Simulation summary

* Ti3Cu2AgS8 (space group R-3m): PBEsol+DMFT theoretical energy band gap 0.00 eV
* Hf2Zr3C2N3 (space group I4/mmm): r2SCAN+SOC average DOS within approximately ±0.2 eV of the Fermi level 0.240 states/eV per atom